First-principles data

At the HSE06 + one-dimensional multiphonon theory level, interstitial C in monoclinic HfO2 [P21/c] (net spin 1 μB at charge +3 and 0 μB at charge +2, in a metastable form at charge +2) (remark: one charge is never the lowest (negative U); other routes probably dominate; such values missed their lab check badly, and real capture can be far faster) shows a direct NMP electron capture cross section, 300 K, charge state +3 of 1.9e-17 cm², a direct NMP electron capture cross section, 150 K, charge state +3 of 4.8e-18 cm², a direct NMP electron capture cross section, 450 K, charge state +3 of 8.2e-17 cm², a direct multiphonon rate coefficient for electron capture at T = 300 K into the defect with initial charge q = +3 of 1.7e-10 cm³/s and an activation energy of the electron capture cross-section near 300 K, charge state +3 of 0.08 eV.